{"formula": "low-density non-crystalline InGaZnO4 (mass density 5.53 g/cm³)", "case": "O atom (bonded to 1 In and 2 Ga; 1.97 Å from the defect) at interstitial H (charge -1; as a hydroxyl; nearest metals Ga at 2.3 Å, Ga at 2.4 Å, Ga at 3.0 Å, Ga at 3.0 Å and Ga at 3.1 Å)", "xc": "r²SCAN", "remark": "such values missed their lab check; a learned potential made the glass; metals trap two of the electrons, and in HSE06 such forms are almost never as stable as charge +1; includes a lasting rearrangement of the glass", "quadrupole coupling C_Q of ¹⁷O [MHz]": 4.39, "field-gradient asymmetry η": 0.60}